DFT results

* a-HfO2 with a Ta overlayer: r2SCAN with HSE06 band edges (remark: a learned potential made the glass; doubtful) Φ_Bp 4.132 eV
* 4H-SiC/a-Al0.5Si0.5O1.07N0.46 interface: r2SCAN with hybrid band edges (remark: a learned potential made the glass) VBO (barrier for holes) 1.771 eV
* 4H-SiC/a-Hf0.7Ge0.3O2 interface: r2SCAN with hybrid band edges (remark: a learned potential made the glass) VBO (barrier for holes) 2.082 eV
* GaN/a-Hf0.7Ta0.3O1.84N0.2 interface: r2SCAN with hybrid band edges (remark: a learned potential made the glass) VBO (barrier for holes) 0.796 eV
* GaN/a-HfTiO4 interface: r2SCAN with hybrid band edges (remark: a learned potential made the glass) VBO (barrier for holes) 0.825 eV
* Pb3In on amorphous Al2O3: r2SCAN with HSE06 band edges (remark: a learned potential made the glass; doubtful) Φ_Bp 4.388 eV
* a-Al2O3 with a crystalline Nb3ScN4 overlayer, with 2 O/nm² at the interface: r2SCAN with HSE06 band edges (remark: a learned potential made the glass; doubtful) Φ_Bp 3.868 eV
* amorphous Ge0.7Si0.3O1.71N0.19 on 4H-SiC: r2SCAN with hybrid band edges (remark: a learned potential made the glass) VBO (barrier for holes) 2.466 eV
* a-ZrO2 with a crystalline Ta3Lu overlayer: r2SCAN with HSE06 band edges (remark: a learned potential made the glass; doubtful) Φ_Bp 4.268 eV
* amorphous Al0.6Ge0.4O1.7 on 4H-SiC: r2SCAN with hybrid band edges (remark: a learned potential made the glass) VBO (barrier for holes) 3.064 eV
* largely disordered Ba3Zr on amorphous ZrO2 with 7 O/nm² between them: r2SCAN with HSE06 band edges (remark: a learned potential made the glass; doubtful) Φ_Bp 4.372 eV
* Fd-3m Bi2Ir2O7(100)/I-43d Bi4Ge3O12(100): r2SCAN+rVV10 with HSE06 band edges (remark: this method failed a lab check: a barrier's change between two metals on one substrate) Φ_Bp 3.08 eV